crystal	symmetry	theory	remark	energy relative to the P-62m order with 50% unlike pairs [meV/atom]
Pd6Ge2Si	P-6	DFT (PBEsol)	doubtful: it includes the strain energy of another functional's geometry	27.68